Simulation summary

We ran optB86b-vdW on In substituting for Ru in RuAl2 (Fddd) (1 in 8) and found that its calculated electronic gap between occupied and empty levels is 0.000 eV. We ran AM05+U on a substitutional platinum impurity at the nickel site (PtNi) in F6 Ni2 Sr1 (P-31m, trigonal) (1 out of 6) and found that its calculated electronic gap between occupied and empty levels is 1.174 eV. We ran HSE06+D3(BJ) on a substitutional tellurium impurity at the copper site (TeCu) in orthorhombic CuGeO3 (Pmma, orthorhombic) (1 out of 8) (remark: not the ground state) and found that its calculated electronic gap between occupied and empty levels is 0.573 eV, its M_tot per cell is 7 Bohr magnetons and its largest single-site spin moment (m_max) is 0.790 Bohr magnetons. We ran r²SCAN+rVV10 on a substitutional silicon impurity at the gallium site (SiGa) (site 1 of 4) in As5 Ga4 In2 Sb1 (Pm, monoclinic) (1 out of 8) and found that its calculated electronic gap between occupied and empty levels is 0.000 eV. We ran HSE06 hybrid DFT on a neutral Sc interstitial in ScNbPt2Sn2 (Pmn21) (24-atom cell) (remark: doubtful: the moment doesn't fit the electron count, so bands are partly filled on this k-mesh) and found that its calculated electronic gap between occupied and empty levels is 0.000 eV, its M_tot per cell is 2 Bohr magnetons and its largest single-site spin moment (m_max) is 1.146 Bohr magnetons. When stannite Cu2HgSnSe4 is calculated with vdW-DF2, the calculated electronic gap between occupied and empty levels is 0.000 eV. We ran DD-r²SCANH on a substitutional selenium impurity at the chlorine site (SeCl) (site 2 of 3) in Bi1 Cl6 Y1 (C2, monoclinic) (1 out of 24) and found that its calculated electronic gap between occupied and empty levels is 3.394 eV, its M_tot per cell is 1 Bohr magnetons and its largest single-site spin moment (m_max) is 0.731 Bohr magnetons. When a substitutional tantalum impurity at the tin site (TaSn) (5-fold site) in S2 Se2 Sn1 Zr1 (Cm, monoclinic) (1 out of 4) is calculated with r2SCAN meta-GGA, the calculated electronic gap between occupied and empty levels is 0.000 eV.